DFT results

LAK + Boltzmann transport with a constant relaxation time gives IrNbSi in Pnma (crystal structure from r2SCAN, cell edges b, a, c in order of increasing length) (remark: the same calculation in r2SCAN missed its lab check on Hall coefficients for a constant mean free path; a component's sign depends on the scattering that is assumed) an initial slope dρ_H/dB of the ordinary Hall resistivity for B ∥ a at 295 K (negative if electron-like) of -4.86 ×10⁻¹⁰ m³/C, an ordinary R<sub>H</sub> (B ∥ b, B → 0, 295 K) of -1.70 ×10⁻¹⁰ m³/C, a low-field ordinary Hall coeff. (295 K, B ∥ c, n-type negative) of -15.5 ×10⁻¹⁰ m³/C and an ordinary Hall effect (OHE) coefficient averaged over orientations at 295 K (weak field, negative for electrons) of -7.36 ×10⁻¹⁰ m³/C.
r2SCAN + Boltzmann transport with a constant mean free path predicts that Tl in Im-3m (structure optimized with r2SCAN) (remark: this method missed its lab check; the lattice has imaginary phonons at 295 K in one or more functionals; the bands' parts of the mean Hall coefficient nearly cancel, so unequal scattering could change even its sign) has an initial slope dρ_H/dB of the ordinary Hall resistivity at 295 K (negative if electron-like) of -0.369 ×10⁻¹⁰ m³/C.
PBEsol + Boltzmann transport with a constant relaxation time gives Co<sub>3</sub>ZrB<sub>2</sub> in R-3m (structure optimized with r2SCAN) (remark: the same calculation in r2SCAN missed its lab check on Hall coefficients for a constant mean free path; so anisotropic that a polycrystal's value can lie far from the mean) an initial slope dρ_H/dB of the ordinary Hall resistivity for B ∥ a at 295 K (negative if electron-like) of 3.96 ×10⁻¹⁰ m³/C, a low-field ordinary Hall coeff. (295 K, B ∥ c, n-type negative) of -3.42 ×10⁻¹⁰ m³/C and an ordinary Hall effect (OHE) coefficient averaged over orientations at 295 K (weak field, negative for electrons) of 1.50 ×10⁻¹⁰ m³/C.
r2SCAN + spin-orbit coupling + Boltzmann transport with a constant relaxation time gives Rh<sub>2</sub>P in Fm-3m (structure optimized with r2SCAN) (remark: the same calculation in r2SCAN missed its lab check on Hall coefficients for a constant mean free path) an initial slope dρ_H/dB of the ordinary Hall resistivity at 295 K (negative if electron-like) of 1.91 ×10⁻¹⁰ m³/C.
HSE06 + Boltzmann transport with a constant relaxation time predicts that In<sub>2</sub>Pt<sub>8</sub>As in P4/mmm (structure optimized with r2SCAN) (remark: the same calculation in r2SCAN missed its lab check on Hall coefficients for a constant mean free path) has an initial slope dρ_H/dB of the ordinary Hall resistivity for B ∥ a at 295 K (negative if electron-like) of 5.10 ×10⁻¹⁰ m³/C, a low-field ordinary Hall coeff. (295 K, B ∥ c, n-type negative) of 8.70 ×10⁻¹⁰ m³/C and an ordinary Hall effect (OHE) coefficient averaged over orientations at 295 K (weak field, negative for electrons) of 6.30 ×10⁻¹⁰ m³/C.
LAK + Boltzmann transport with a constant relaxation time predicts that Cu4Al in P213 (r2SCAN structure) (remark: the same calculation in r2SCAN missed its lab check on Hall coefficients for a constant mean free path; the mean Hall coefficient's sign depends on the scattering that is assumed) has an initial slope dρ_H/dB of the ordinary Hall resistivity at 295 K (negative if electron-like) of -1.06 ×10⁻¹⁰ m³/C.
LAK + Boltzmann transport with a constant mean free path gives PdNbSi in Pnma (crystal structure from r2SCAN, cell edges b, a, c in order of increasing length) (remark: the same calculation in r2SCAN missed its lab check) an initial slope dρ_H/dB of the ordinary Hall resistivity for B ∥ a at 295 K (negative if electron-like) of -2.67 ×10⁻¹⁰ m³/C, an ordinary R<sub>H</sub> (B ∥ b, B → 0, 295 K) of -3.75 ×10⁻¹⁰ m³/C, a low-field ordinary Hall coeff. (295 K, B ∥ c, n-type negative) of -1.96 ×10⁻¹⁰ m³/C and an ordinary Hall effect (OHE) coefficient averaged over orientations at 295 K (weak field, negative for electrons) of -2.79 ×10⁻¹⁰ m³/C.
HSE06 + Boltzmann transport with a constant mean free path predicts that GaNiLa in P2<sub>1</sub>/c (r2SCAN-relaxed structure, a < b < c) (remark: the same calculation in r2SCAN missed its lab check) has an ordinary Hall effect (OHE) coefficient averaged over orientations at 295 K (weak field, negative for electrons) of 0.047 ×10⁻¹⁰ m³/C.